Calculated properties

At the r²SCAN level, IrPt2Ga8 in C2/m shows an absorption cross section per particle volume (C_abs/V) for a small sphere immersed in water, 400 to 700 nm of 13 μm²/μm³ and an absorption cross section per particle volume (C_abs/V) for a small sphere immersed in water, 700 to 1350 nm of 5.1 μm²/μm³.
According to r²SCAN, MgFeRh2 in P4/mmm has an absorption cross section per particle volume (C_abs/V) for a small sphere immersed in water, 400 to 700 nm of 11 μm²/μm³ and an absorption cross section per particle volume (C_abs/V) for a small sphere immersed in water, 700 to 1350 nm of 4.7 μm²/μm³.
At the r²SCAN level, YAu8In2 in C2/m shows an absorption cross section per particle volume (C_abs/V) for a small sphere immersed in water, 400 to 700 nm of 19 μm²/μm³ and an absorption cross section per particle volume (C_abs/V) for a small sphere immersed in water, 700 to 1350 nm of 4.1 μm²/μm³.
According to r²SCAN, Pd3In in Pmmn has an absorption cross section per particle volume (C_abs/V) for a small sphere immersed in water, 400 to 700 nm of 21 μm²/μm³ and an absorption cross section per particle volume (C_abs/V) for a small sphere immersed in water, 700 to 1350 nm of 5.1 μm²/μm³.